Computed values

* Rh₂ThGe₂ (103) (I4/mmm): r²SCAN+rVV10 surface energy per unit area 1.39 J m-2
* ThPbF₆ (P6̄m2): HSE theoretical band gap 5.81 eV